Simulation summary

crystal & space group & theory & remark & formation energy referenced to the I4/mcm phases of Mn2B and Co2B [meV/atom] \\
\hline
CoMnB & Ima2 & GGA-PBEsol & doubtful: the cell and its end members may not have kept one structure & 40.08 \\